DFT results

cubic NbHfSrNaO₆ (F4̄3m, no. 216) (+3% biaxial strain in the (001) plane) was studied in r2SCAN, where its mean electron effective mass equals 0.56 electron masses.

rhombohedral Li₂SiSeO₆ (R3, no. 146) (on the lattice of Li2SiTeO6) was studied in MS2, where its mean electron effective mass equals 0.71 electron masses.